Computed values

compound & system & theory & remark & energy barrier for polarization reversal [meV per formula unit] & E_reversed − E_initial (dopants fixed in place) [meV per formula unit] & half of the polarisation reversal 2P_s along the c-axis [μC cm⁻²] \\
\hline
wurtzite AlN containing 4.17 at.% ytterbium relative to total cations & σ = 0, Al₄₆Yb₂N₄₈ SQS (one configuration), homogeneous P reversal, wurtzite → h-BN-like → inverted wurtzite & r2SCAN & not checked against measurements & 228.6 & 0.0 & 131.6 \\